First-principles data

3C-carborundum, La_C / r2SCAN with HSE06 band edges (remark: further charges may be stable) / unpaired electrons (charge +3): 0.00 / unpaired electrons (charge +2): 1 / unpaired electrons (charge +1): 0.00 / unpaired electrons (charge 0): 1